According to PET-OMat-S (machine-learned potential), Ag<sub>2</sub>CdSnSe<sub>3</sub>Te [No. 38] has a shear modulus (VRH average) of 11.41 GPa, an aggregate Young's modulus Y (VRH) of 31.20 GPa, a highest zone-center phonon frequency of the computed cell of 210.7 1/cm, an energy relative to the Cm ordering of 27.30 meV atom⁻¹, a ν<sub>H</sub> of 0.367 and a longitudinal wave speed c<sub>L</sub> in a polycrystal of 3.141 km s⁻¹.
At the r²SCAN level, CsMnFeO<sub>6</sub> [No. 163] (remark: not the ground state) shows a calculated density of 4.099 g cm⁻³, a mean nearest-neighbour (NN) spacing of 1.950 Å, a unit-cell edge length a of 4.905 Å and a c of 13.21 Å.
According to PET-OMat-S (machine-learned potential), Ti<sub>2</sub>Ir<sub>2</sub>Co<sub>2</sub>MgGa [No. 115] has a shear modulus (VRH average) of 66.78 GPa, an aggregate Young's modulus Y (VRH) of 178.3 GPa, a C<sub>11</sub> of 291.3 GPa, a C<sub>12</sub> of 92.94 GPa, a C<sub>13</sub> of 156.8 GPa and a C<sub>33</sub> of 226.7 GPa.
At the rVV10 level, CAuClSe [No. 63] (-1.5% biaxial strain parallel to (010)) shows a m<sub>h</sub>* (harmonic average over directions) of 1.068 m0, an E<sub>strained</sub> − E<sub>unstrained</sub> of 0.759 meV atom⁻¹ and an average in-plane normal stress (+ tensile, − compressive) of -0.323 GPa.